Simulation summary

G0W0@r2SCAN (with r2SCAN's spin-orbit coupling added) gives Be2B7N7Te2 (P3) a theoretical minimum direct band gap (G0W0+SOC) of 3.64 eV and a lowest direct bandgap relative to the fundamental bandgap (one-shot GW with spin-orbit interaction) of 0.63 eV.
G0W0@r2SCAN (with r2SCAN's spin-orbit coupling added) predicts that Zr15Hf4ScLiO39 (P1) has a theoretical minimum direct band gap (G0W0+SOC) of 2.72 eV and a lowest direct bandgap relative to the fundamental bandgap (one-shot GW with spin-orbit interaction) of 0.02 eV.
G0W0@r2SCAN (with r2SCAN's spin-orbit coupling added) predicts that Lu2Sc2O6H2Se (R-3m) has a theoretical minimum direct band gap (G0W0+SOC) of 3.01 eV and a lowest direct bandgap relative to the fundamental bandgap (one-shot GW with spin-orbit interaction) of 0.00 eV.
G0W0@r2SCAN (with r2SCAN's spin-orbit coupling added) predicts that HgZn2BeTe4 (P-4m2) has a theoretical minimum direct band gap (G0W0+SOC) of 1.71 eV and a lowest direct bandgap relative to the fundamental bandgap (one-shot GW with spin-orbit interaction) of 0.00 eV.
G0W0@r2SCAN (with r2SCAN's spin-orbit coupling added) predicts that Na3Ca2NbO6 (Fddd) has a theoretical minimum direct band gap (G0W0+SOC) of 6.22 eV and a lowest direct bandgap relative to the fundamental bandgap (one-shot GW with spin-orbit interaction) of 0.07 eV.
G0W0@r2SCAN (with r2SCAN's spin-orbit coupling added) gives chalcopyrite MgSiAs2 (I-42d) a theoretical minimum direct band gap (G0W0+SOC) of 2.08 eV and a lowest direct bandgap relative to the fundamental bandgap (one-shot GW with spin-orbit interaction) of 0.00 eV.
G0W0@r2SCAN (with r2SCAN's spin-orbit coupling added) gives Cd6Cs4S9 (P1) a theoretical minimum direct band gap (G0W0+SOC) of 3.35 eV and a lowest direct bandgap relative to the fundamental bandgap (one-shot GW with spin-orbit interaction) of 0.01 eV.
G0W0@r2SCAN (with r2SCAN's spin-orbit coupling added) gives Bi2Ca6S9 (P-31m) a theoretical minimum direct band gap (G0W0+SOC) of 2.65 eV and a lowest direct bandgap relative to the fundamental bandgap (one-shot GW with spin-orbit interaction) of 0.00 eV.
G0W0@r2SCAN (with r2SCAN's spin-orbit coupling added) gives ScAg3I6 (P31m) a theoretical minimum direct band gap (G0W0+SOC) of 3.57 eV and a lowest direct bandgap relative to the fundamental bandgap (one-shot GW with spin-orbit interaction) of 0.01 eV.
G0W0@r2SCAN (with r2SCAN's spin-orbit coupling added) predicts that Zr3AcBa2AsO8 (P4mm) has a theoretical minimum direct band gap (G0W0+SOC) of 1.93 eV and a lowest direct bandgap relative to the fundamental bandgap (one-shot GW with spin-orbit interaction) of 0.00 eV.
G0W0@r2SCAN (with r2SCAN's spin-orbit coupling added) gives Y4In2Se7 (P21/m) a theoretical minimum direct band gap (G0W0+SOC) of 1.69 eV and a lowest direct bandgap relative to the fundamental bandgap (one-shot GW with spin-orbit interaction) of 0.10 eV.
G0W0@r2SCAN (with r2SCAN's spin-orbit coupling added) gives Mg3Se2S (Immm) a theoretical minimum direct band gap (G0W0+SOC) of 3.87 eV and a lowest direct bandgap relative to the fundamental bandgap (one-shot GW with spin-orbit interaction) of 0.09 eV.
G0W0@r2SCAN (with r2SCAN's spin-orbit coupling added) gives ZnCdMgAs2 (P3m1) a theoretical minimum direct band gap (G0W0+SOC) of 0.90 eV and a lowest direct bandgap relative to the fundamental bandgap (one-shot GW with spin-orbit interaction) of 0.27 eV.
G0W0@r2SCAN (with r2SCAN's spin-orbit coupling added) gives CsIn2GaSb2Te2 (I-4m2) a theoretical minimum direct band gap (G0W0+SOC) of 0.85 eV and a lowest direct bandgap relative to the fundamental bandgap (one-shot GW with spin-orbit interaction) of 0.00 eV.
G0W0@r2SCAN (with r2SCAN's spin-orbit coupling added) gives ordered AlSb0.5As0.5 (P6_3mc) a theoretical minimum direct band gap (G0W0+SOC) of 1.20 eV and a lowest direct bandgap relative to the fundamental bandgap (one-shot GW with spin-orbit interaction) of 0.00 eV.
G0W0@r2SCAN (with r2SCAN's spin-orbit coupling added) gives NbO5As (P4/n) a theoretical minimum direct band gap (G0W0+SOC) of 5.69 eV and a lowest direct bandgap relative to the fundamental bandgap (one-shot GW with spin-orbit interaction) of 0.21 eV.
G0W0@r2SCAN (with r2SCAN's spin-orbit coupling added) predicts that Hg2Ag2SiSe3S2 (P1) has a theoretical minimum direct band gap (G0W0+SOC) of 1.32 eV and a lowest direct bandgap relative to the fundamental bandgap (one-shot GW with spin-orbit interaction) of 0.04 eV.
G0W0@r2SCAN (with r2SCAN's spin-orbit coupling added) predicts that Tl3KCl4 (Im-3m) has a theoretical minimum direct band gap (G0W0+SOC) of 3.35 eV and a lowest direct bandgap relative to the fundamental bandgap (one-shot GW with spin-orbit interaction) of 0.00 eV.
G0W0@r2SCAN (with r2SCAN's spin-orbit coupling added) gives GaKCs2Sb2 (Ibam) a theoretical minimum direct band gap (G0W0+SOC) of 1.64 eV and a lowest direct bandgap relative to the fundamental bandgap (one-shot GW with spin-orbit interaction) of 0.01 eV.
G0W0@r2SCAN (with r2SCAN's spin-orbit coupling added) gives ThPd2La4Te8 (C2) a theoretical minimum direct band gap (G0W0+SOC) of 1.17 eV and a lowest direct bandgap relative to the fundamental bandgap (one-shot GW with spin-orbit interaction) of 0.05 eV.
G0W0@r2SCAN (with r2SCAN's spin-orbit coupling added) predicts that chalcopyrite MgSnAs2 (I-42d) has a theoretical minimum direct band gap (G0W0+SOC) of 1.42 eV and a lowest direct bandgap relative to the fundamental bandgap (one-shot GW with spin-orbit interaction) of 0.00 eV.
G0W0@r2SCAN (with r2SCAN's spin-orbit coupling added) gives TaAu3Mg2O6 (C2/m) a theoretical minimum direct band gap (G0W0+SOC) of 2.19 eV and a lowest direct bandgap relative to the fundamental bandgap (one-shot GW with spin-orbit interaction) of 0.19 eV.
G0W0@r2SCAN predicts that aluminium oxide (Al2O3) (Pna2_1) has a theoretical minimum direct band gap (G0W0+SOC) of 8.56 eV and a lowest direct bandgap relative to the fundamental bandgap (one-shot GW with spin-orbit interaction) of 0.00 eV.
G0W0@r2SCAN (with r2SCAN's spin-orbit coupling added) predicts that BeZnHgTe3 (C222_1) has a theoretical minimum direct band gap (G0W0+SOC) of 1.86 eV and a lowest direct bandgap relative to the fundamental bandgap (one-shot GW with spin-orbit interaction) of 0.00 eV.
G0W0@r2SCAN gives MgBe2N2 (P63/mmc) a theoretical minimum direct band gap (G0W0+SOC) of 5.45 eV and a lowest direct bandgap relative to the fundamental bandgap (one-shot GW with spin-orbit interaction) of 1.04 eV.
G0W0@r2SCAN (with r2SCAN's spin-orbit coupling added) predicts that BiLa3S3 (P2_13) has a theoretical minimum direct band gap (G0W0+SOC) of 1.39 eV and a lowest direct bandgap relative to the fundamental bandgap (one-shot GW with spin-orbit interaction) of 0.01 eV.
G0W0@r2SCAN (with r2SCAN's spin-orbit coupling added) predicts that KNb2Cl9 (P63/mmc) has a theoretical minimum direct band gap (G0W0+SOC) of 2.20 eV and a lowest direct bandgap relative to the fundamental bandgap (one-shot GW with spin-orbit interaction) of 0.14 eV.
G0W0@r2SCAN (with r2SCAN's spin-orbit coupling added) gives Bi4Si3O12 (I-43d) a theoretical minimum direct band gap (G0W0+SOC) of 5.62 eV and a lowest direct bandgap relative to the fundamental bandgap (one-shot GW with spin-orbit interaction) of 0.07 eV.
G0W0@r2SCAN (with r2SCAN's spin-orbit coupling added) gives Be2PbSi2O7 (Pmn2_1) a theoretical minimum direct band gap (G0W0+SOC) of 6.48 eV and a lowest direct bandgap relative to the fundamental bandgap (one-shot GW with spin-orbit interaction) of 0.36 eV.
G0W0@r2SCAN (with r2SCAN's spin-orbit coupling added) predicts that Mg4PoSe3 (P-6m2) has a theoretical minimum direct band gap (G0W0+SOC) of 0.80 eV and a lowest direct bandgap relative to the fundamental bandgap (one-shot GW with spin-orbit interaction) of 0.00 eV.
G0W0@r2SCAN (with r2SCAN's spin-orbit coupling added) gives HgZn4BeTe6 (C222) a theoretical minimum direct band gap (G0W0+SOC) of 2.00 eV and a lowest direct bandgap relative to the fundamental bandgap (one-shot GW with spin-orbit interaction) of 0.00 eV.
G0W0@r2SCAN (with r2SCAN's spin-orbit coupling added) predicts that Be4GeSi3N8 (P1) has a theoretical minimum direct band gap (G0W0+SOC) of 7.43 eV and a lowest direct bandgap relative to the fundamental bandgap (one-shot GW with spin-orbit interaction) of 0.24 eV.